DFT results

Compound	Space group	Case	Functional	Remark	E_f [eV]
tetragonal Ir2RhPt	P4/mmm, No. 123	neutral rhodium antisite on the iridium site, 32-atom cell, from the pure elements	BEEF-vdW	doubtful: it includes the strain energy of another functional's geometry	-0.21